Li$_2$RbBN$_2$ [I4/mmm, no. 139] by PBEsol → C$_{13}$ 29.16 GPa, C$_{33}$ 107.5 GPa, C$_{44}$ 25.78 GPa, ν$_H$ 0.273, polycrystalline longitudinal sound velocity 5.587 km/s, isotropic aggregate V$_S$ 3.120 km/s
SnMg$_2$GeN$_4$ [I$\bar{4}$, no. 82] by HSE06 → C$_{13}$ 129.1 GPa, C$_{33}$ 194.4 GPa, C$_{44}$ 123.9 GPa, ν$_H$ 0.281, polycrystalline longitudinal sound velocity 7.258 km/s, isotropic aggregate V$_S$ 4.005 km/s
ordered AlAs$_{0.8}$Sb$_{0.2}$ [R3m, no. 160] by PBEsol → C$_{13}$ 35.68 GPa, C$_{33}$ 132.6 GPa, C$_{44}$ 32.09 GPa, ν$_H$ 0.269, Vickers hardness predicted by an empirical model 5.539 GPa, polycrystalline longitudinal sound velocity 5.496 km/s
AgIrSc$_2$ [P4/mmm, no. 123] by PBEsol → C$_{13}$ 105.0 GPa, C$_{33}$ 130.4 GPa, C$_{44}$ 61.38 GPa, Drude ħω_p (rms average over x, y and z) 4.601 eV, basal-plane Drude plasma energy ħω_p 4.246 eV, free-carrier plasma energy in the c direction 5.238 eV
ZnMg$_6$O$_7$ [I4/mmm, no. 139] by PBEsol → C$_{13}$ 101.2 GPa, C$_{33}$ 293.4 GPa, C$_{44}$ 134.2 GPa, ν$_H$ 0.212, polycrystalline longitudinal sound velocity 8.872 km/s, isotropic aggregate V$_S$ 5.363 km/s
Zn$_5$MgS$_3$Se$_3$ [P3m1, no. 156] by PBEsol → C$_{13}$ 40.97 GPa, C$_{33}$ 121.0 GPa, C$_{44}$ 23.50 GPa, ν$_H$ 0.318, polycrystalline longitudinal sound velocity 4.855 km/s, isotropic aggregate V$_S$ 2.508 km/s
Bi$_2$S$_2$Te [C2/m, no. 12] by rVV10 (remark: doubtful: it relaxed to a cell whose proportions differ from the given one's by over 8%) → C$_{13}$ 24.27 GPa, C$_{33}$ 42.41 GPa, C$_{44}$ 24.30 GPa, ν$_H$ 0.267
TiInSeS [R3m] by PBEsol → C$_{13}$ 24.99 GPa, C$_{33}$ 63.09 GPa, C$_{44}$ 9.87 GPa, ν$_H$ 0.336, polycrystalline longitudinal sound velocity 3.612 km/s, isotropic aggregate V$_S$ 1.796 km/s
Zn$_4$SSe$_2$Te [P$\bar{4}$m2, no. 115] by r²SCAN → C$_{13}$ 50.91 GPa, C$_{33}$ 85.49 GPa, C$_{44}$ 39.74 GPa, ν$_H$ 0.298, polycrystalline longitudinal sound velocity 4.462 km/s, isotropic aggregate V$_S$ 2.392 km/s
LiTlRuH6 [P312] by PBEsol → C$_{13}$ 6.39 GPa, C$_{33}$ 48.39 GPa, C$_{44}$ 1.72 GPa, ν$_H$ 0.389
RbLiZnO2 [P3m1] by PBEsol → C$_{13}$ 39.36 GPa, C$_{33}$ 155.6 GPa, C$_{44}$ 39.48 GPa, ν$_H$ 0.257, polycrystalline longitudinal sound velocity 5.239 km/s, isotropic aggregate V$_S$ 2.995 km/s
ZnCu$_2$Cl$_4$ [I$\bar{4}$2m, no. 121] by PBEsol → C$_{13}$ 21.38 GPa, C$_{33}$ 35.65 GPa, C$_{44}$ 15.96 GPa, ν$_H$ 0.312, polycrystalline longitudinal sound velocity 3.184 km/s, isotropic aggregate V$_S$ 1.665 km/s
Zn$_2$PdTa [P4/mmm, no. 123] by HSE06 → C$_{13}$ 142.8 GPa, C$_{33}$ 155.4 GPa, C$_{44}$ 108.1 GPa, ν$_H$ 0.341, polycrystalline longitudinal sound velocity 4.442 km/s, isotropic aggregate V$_S$ 2.184 km/s
Cd$_2$YSbO$_6$ [R3, no. 146] by PBEsol → C$_{13}$ 108.0 GPa, C$_{33}$ 184.9 GPa, C$_{44}$ 70.37 GPa, ν$_H$ 0.315, polycrystalline longitudinal sound velocity 5.987 km/s, isotropic aggregate V$_S$ 3.109 km/s
Sc2InSb [R-3m] by PBEsol → C$_{13}$ 53.05 GPa, C$_{33}$ 89.78 GPa, C$_{44}$ 44.66 GPa, ν$_H$ 0.330, polycrystalline longitudinal sound velocity 4.120 km/s, isotropic aggregate V$_S$ 2.076 km/s
Li2LaAlO4 [I-42m] by PBEsol → C$_{13}$ 85.08 GPa, C$_{33}$ 143.7 GPa, C$_{44}$ 51.46 GPa, ν$_H$ 0.305, polycrystalline longitudinal sound velocity 6.550 km/s, isotropic aggregate V$_S$ 3.469 km/s
Sr$_3$Se$_2$Te [P$\bar{3}$m1, no. 164] by r²SCAN → C$_{13}$ 27.50 GPa, C$_{33}$ 68.38 GPa, C$_{44}$ 34.07 GPa, ν$_H$ 0.230, polycrystalline longitudinal sound velocity 4.102 km/s, isotropic aggregate V$_S$ 2.429 km/s
CaFe2Al3 [P4/mmm] by HISS → C$_{13}$ 39.65 GPa, C$_{33}$ 130.6 GPa, C$_{44}$ 61.39 GPa, highest spin moment of any atom 2.843 μ_B, ν$_H$ 0.198, polycrystalline longitudinal sound velocity 6.172 km/s
Cs3Au2Br [P4/mmm] by PBEsol → C$_{13}$ 10.03 GPa, C$_{33}$ 25.02 GPa, C$_{44}$ 9.81 GPa, ν$_H$ 0.254, polycrystalline longitudinal sound velocity 2.035 km/s, isotropic aggregate V$_S$ 1.169 km/s
AuRhO2 [P63/mmc] by PBEsol → C$_{13}$ 165.6 GPa, C$_{33}$ 376.6 GPa, C$_{44}$ 32.61 GPa, ν$_H$ 0.381, polycrystalline longitudinal sound velocity 4.844 km/s, isotropic aggregate V$_S$ 2.124 km/s
Zr4FeNi [P4/mmm] by PBEsol → C$_{13}$ 100.8 GPa, C$_{33}$ 170.9 GPa, C$_{44}$ 42.18 GPa, highest spin moment of any atom 0.662 μ_B, ν$_H$ 0.352, polycrystalline longitudinal sound velocity 4.928 km/s
gamma-AlTi [P4/mmm, no. 123] by PBEsol → C$_{13}$ 91.55 GPa, C$_{33}$ 175.1 GPa, C$_{44}$ 120.3 GPa, ν$_H$ 0.254, polycrystalline longitudinal sound velocity 7.391 km/s, isotropic aggregate V$_S$ 4.246 km/s; vs experimental value: AlTi (γ, P4/mmm): Poisson's ratio 0.238
W$_2$GeP [P4mm, no. 99] by HSE06 → C$_{13}$ 146.2 GPa, C$_{33}$ 414.6 GPa, C$_{44}$ 176.7 GPa, ν$_H$ 0.213, polycrystalline longitudinal sound velocity 5.908 km/s, isotropic aggregate V$_S$ 3.566 km/s
Cs$_2$SeCl$_4$Br$_2$ [I4/mmm, no. 139] by PBEsol → C$_{13}$ 8.03 GPa, C$_{33}$ 16.29 GPa, C$_{44}$ 7.73 GPa, ν$_H$ 0.257, polycrystalline longitudinal sound velocity 2.303 km/s, isotropic aggregate V$_S$ 1.317 km/s
Cd2MgSeTe2 [P3m1] by PBEsol → C$_{13}$ 29.52 GPa, C$_{33}$ 68.04 GPa, C$_{44}$ 11.89 GPa, ν$_H$ 0.354, polycrystalline longitudinal sound velocity 3.445 km/s, isotropic aggregate V$_S$ 1.637 km/s
NiRh$_3$ [P$\bar{6}$m2, no. 187] by PBEsol (remark: not the ground state; doubtful) → C$_{13}$ 189.5 GPa, C$_{33}$ 451.8 GPa, C$_{44}$ 77.94 GPa, Drude ħω_p (rms average over x, y and z) 6.612 eV, basal-plane Drude plasma energy ħω_p 6.561 eV, free-carrier plasma energy in the c direction 6.712 eV
ZnV$_2$N [R$\bar{3}$m, no. 166] by PBEsol → C$_{13}$ 118.3 GPa, C$_{33}$ 298.4 GPa, C$_{44}$ 100.4 GPa, Drude ħω_p (rms average over x, y and z) 4.100 eV, basal-plane Drude plasma energy ħω_p 3.837 eV, free-carrier plasma energy in the c direction 4.581 eV
Pb$_2$TeI$_2$ [R$\bar{3}$m, no. 166] by rVV10 → C$_{13}$ 16.37 GPa, C$_{33}$ 30.03 GPa, C$_{44}$ 12.61 GPa, ν$_H$ 0.291
Ag$_2$CaGe [R$\bar{3}$m, no. 166] by HSE06 → C$_{13}$ 24.57 GPa, C$_{33}$ 37.70 GPa, C$_{44}$ 14.29 GPa, ν$_H$ 0.303, polycrystalline longitudinal sound velocity 3.340 km/s, isotropic aggregate V$_S$ 1.774 km/s
RbNa4AuP2 [R-3m] by HSE03 → C$_{13}$ 4.34 GPa, C$_{33}$ 33.49 GPa, C$_{44}$ 6.49 GPa, ν$_H$ 0.269, polycrystalline longitudinal sound velocity 3.238 km/s, isotropic aggregate V$_S$ 1.819 km/s
ordered Hf$_{0.5}$Zr$_{0.5}$Au [P4mm, no. 99] by PBEsol → C$_{13}$ 119.3 GPa, C$_{33}$ 221.8 GPa, C$_{44}$ 86.88 GPa, ν$_H$ 0.307, polycrystalline longitudinal sound velocity 4.073 km/s, isotropic aggregate V$_S$ 2.150 km/s
NiIr$_2$W [I4/mmm, no. 139] by PBEsol → C$_{13}$ 270.5 GPa, C$_{33}$ 515.6 GPa, C$_{44}$ 193.9 GPa, ν$_H$ 0.294, polycrystalline longitudinal sound velocity 5.407 km/s, isotropic aggregate V$_S$ 2.918 km/s